compound	symmetry	system	functional	remark	result
hafnon (hafnium orthosilicate)	-	Co$_\text{i}$	HSE06	-	distance from the Co atom to its nearest neighbour, O (charge +3) 1.86 Å; distance from the Co atom to its nearest neighbour, O (charge +2) 1.94 Å; distance from the Co atom to its nearest neighbour, O (charge +1) 1.97 Å; distance from the Co atom to its nearest neighbour, O (charge 0) 1.91 Å; distance from the Co atom to its nearest neighbour, O (charge -1) 1.89 Å; distance from the Co atom to its nearest neighbour, O (charge -2) 2.00 Å
rhombohedral PZT 50/50	R3m	Co$_\text{Zr}$	r2SCAN	this charge state isn't settled	distance from the Co atom to its nearest neighbour, O (charge -1) 1.89 Å; displacement of the Co atom from the lattice site (charge -1) 0.24 Å; distance from the Co atom to its nearest neighbour, O (charge -2) 2.01 Å; displacement of the Co atom from the lattice site (charge -2) 0.12 Å; distance from the Co atom to its nearest neighbour, O (charge -3) 2.08 Å; displacement of the Co atom from the lattice site (charge -3) 0.19 Å
A-lanthanum(III) oxide	-	Co$_\text{La}$	HSE06	-	distance from the Co atom to its nearest neighbour, O (charge +4) 1.77 Å; displacement of the Co atom from the lattice site (charge +4) 1.00 Å; distance from the Co atom to its nearest neighbour, O (charge +3) 1.77 Å; displacement of the Co atom from the lattice site (charge +3) 0.76 Å; distance from the Co atom to its nearest neighbour, O (charge +1) 1.78 Å; displacement of the Co atom from the lattice site (charge +1) 0.83 Å